DFT results

HgSe (P3221), +2.4% uniaxial strain along [1-100] by DFT (r2SCAN) (remark: doubtful: two programs disagree under PBEsol) => hole mass (harmonic mean over directions) 0.948 m_e [expt.: unstrained HgSe (zinc blende, F-43m): hole mass = 0.78 m_e]
Mg3Y3AuSi2 (P-62m) by DFT (r2SCAN) (remark: without LO-TO splitting) => highest zone-center phonon 302 cm-1